DFT results

the aqueous reaction with reactants HF and GeH(GeH$_3$)$_2$(SiH$_3$) and products GeF(GeH$_3$)$_2$(SiH$_3$) and H$_2$ (undissociated solutes at 1 mol L⁻¹ in pure water, no explicit solvent molecules) was studied in PBE0-D3(BJ)/SMD//B3LYP-D4 (remark: checked against only a few measurements; the continuum hydrates HF too weakly), where its change in Gibbs energy on reaction at 25 °C equals -12.4 kJ/mol.